CaIn2Te4 [I422] (at 300 K) was studied in r²SCAN+rVV10, where its κ_L,a equals 0.41 W/(m K), its κ_L,b equals 0.41 W/(m K) and its c-axis lattice thermal conductivity equals 1.1 W/(m K). Ca2MnSbO6 [P21/m] (at 600 K) was studied in r²SCAN+U, where its κ_L equals 2.7 W/(m K), its isotopically pure κ_ph equals 2.7 W/(m K), its phonon thermal conductivity κ_ph in grains of size 100 nm equals 2.3 W/(m K), its lattice component of thermal diffusivity equals 0.81 mm²/s, its heat capacity at constant volume (C_v) equals 3.28 MJ/(m³ K) and its heat-capacity-weighted relative anharmonic linewidth (% of phonon frequency) equals 5.2.